Ge<sub>3</sub>Si<sub>3</sub>N<sub>8</sub> in R3 by GGA-PBE → conduction-band effective mass 0.34 m_e
GaAl<sub>4</sub>P<sub>4</sub>As in R3m, at 2 gigapascals by GGA-PBEsol → conduction-band effective mass 0.32 m_e
Zn<sub>2</sub>SSe in R3m, at 3 gigapascals by PBE+D3 → conduction-band effective mass 0.15 m_e
cadmium manganese selenide (CdMnSe<sub>2</sub>) in Cm, +2.25% strain along the [001] axis, no transverse cell relaxation by LDA → conduction-band effective mass 0.13 m_e